Simulation summary

When a neutral Se monovacancy in Cd₆SSe₂Te₃ (P4̄m2) (24-atom cell, μi = μi(pure element)) is calculated with mBEEF (remark: doubtful: it includes the strain energy of another functional's geometry), the formation energy is 2.41 eV.
When a neutral Fe vacancy (next to 11 Fe and 3 Sn) in Fe5Sn (P-3m1) (36-atom cell, Sn-rich) is calculated with GGA-PBEsol, the formation energy is 1.30 eV.
When a neutral Sc monovacancy (site 4 of 4) in GaInSc₄N₆ (Pmm2) (24-atom cell, μi = μi(pure element)) is calculated with PET-OMat-S (machine-learned potential), the formation energy is 9.01 eV.
When neutral N on the C site (site 1 of 2) in Hf₆C₃N₂O (P1̄) (36-atom cell, μi = μi(pure element)) is calculated with PET-OMat-S (machine-learned potential), the formation energy is -1.25 eV.
We ran GGA-PBEsol on neutral Cu on the Ge site in AlCuGe (F4̄3m) (24-atom cell, μi = μi(pure element)) and found that its formation energy is 0.25 eV.
When neutral Nb on the W site (next to 4 Nb and 4 W) in W₃Nb (Fm3̄m) (32-site supercell, μ_W at the W-rich limit) is calculated with r²SCAN, the formation energy is 0.22 eV.
When neutral interstitial B in Al₂B₄N₅As (R3) (48-atom cell, μi = μi(pure element)) is calculated with TM (remark: doubtful: it includes the strain energy of another functional's geometry), the formation energy is 2.33 eV.
When a neutral Sc-on-Li antisite in LiSc2NbN4 (Fmm2) (32-atom cell, from the pure elements) is calculated with HSE (remark: doubtful: it includes the strain energy of another functional's geometry), the formation energy is -2.19 eV.